Computed values

crystal  space group  case  theory  remark  result
In₄AlAsSb₄  #166  -  SCAN  -  DOS near EF (about ±0.2 eV) 0.584 states/eV per atom
NaZn₂  #191  at 4 GPa  PW91  -  DOS near EF (about ±0.2 eV) 0.292 states/eV per atom
Sn₄SiGe₃  #6  -  PBEsol  -  DOS near EF (about ±0.2 eV) 0.028 states/eV per atom
anyuiite (AuPb₂)  -  -  r²SCAN  -  DOS near EF (about ±0.2 eV) 0.372 states/eV per atom
Ga₂AsSb  #115  -  PBE  -  DOS near EF (about ±0.2 eV) 0.397 states/eV per atom
HfTi₃Si₂Ge₂  #25  -  PBE  -  DOS near EF (about ±0.2 eV) 0.524 states/eV per atom
TiVP₂  #44  +2.4% biaxial strain in the (010) plane, other dimensions held  PBEsol  doubtful: the smearing may have much effect on the result  DOS near EF (about ±0.2 eV) 0.999 states/eV per atom; Fermi velocity averaged over the Fermi surface 1.711 10⁵ m/s; largest atomic spin magnetic moment 0.000 μB
Ni₃Pd₃Sn₂  #6  on the lattice of Ni3Cu3Sn2  WC  -  DOS near EF (about ±0.2 eV) 0.470 states/eV per atom